DFT results

compound & space group & functional & remark & result \\
\hline
Pd$_{5}$InAs & P4/mmm, no. 123 & DFT-r2SCAN & - & density ρ 10.60 g/cc; signed distance to the hull of all other phases (positive above) -45 meV atom⁻¹; cohesion energy 4.21 eV/atom; DOS at the Fermi level 0.15 per eV per atom \\
LiLaCdAs$_{2}$ & P3m1, no. 156 & DFT-r2SCAN & - & density ρ 5.61 g/cc; signed distance to the hull of all other phases (positive above) 1 meV atom⁻¹; cohesion energy 3.55 eV/atom \\
Ba$_{3}$C$_{2}$Te$_{2}$ & P-3m1, no. 164 & DFT-r2SCAN & - & ΔH$_{f}$ -1.20 eV/atom \\
AgNdS$_{2}$ & P2$_{1}$/c, no. 14 & DFT-PBE & 4f levels left out & computed bandgap 1.26 eV \\